We ran PET-OMat-S (machine-learned potential) on InGaS3 (space group R3c) and found that its GH is 17.75 GPa, its Young's modulus (Voigt–Reuss–Hill average) is 48.93 GPa, its stiffness matrix element C11 is 117.7 GPa, its stiffness matrix element C12 is 65.56 GPa, its stiffness matrix element C13 is 35.64 GPa and its stiffness matrix element C33 is 103.2 GPa.

When BeGeAs2 (space group R3m) is calculated with PET-MAD-S 1.6 (machine-learned potential), the GH is 49.03 GPa, the Young's modulus (Voigt–Reuss–Hill average) is 118.4 GPa, the stiffness matrix element C11 is 143.2 GPa, the stiffness matrix element C12 is 37.44 GPa, the stiffness matrix element C13 is 26.46 GPa and the stiffness matrix element C33 is 140.9 GPa.

When RhPtNiAl3 (space group Amm2) is calculated with MACE-MPA-0 (machine-learned potential), the GH is 47.18 GPa and the Young's modulus (Voigt–Reuss–Hill average) is 130.4 GPa.

When K2AuAs (space group Cmcm) is calculated with PET-OMAD-S+D3(BJ) (machine-learned potential), the GH is 15.02 GPa, the Young's modulus (Voigt–Reuss–Hill average) is 38.14 GPa, the max. Γ phonon freq. (computed cell) is 225.0 cm⁻¹, the ν (Hill average) is 0.270, the polycrystalline longitudinal sound velocity is 2.931 km/s and the shear sound speed (polycrystalline) is 1.646 km/s.